Computed values

[optB88-vdW] HfSb₂Zr₃ [P1, #1] (remark: doubtful: it includes the strain energy of another functional's geometry): Zr₂Sb–Hf₂Sb mixing energy (I4/mmm endmembers as reference) = 0.455 meV/atom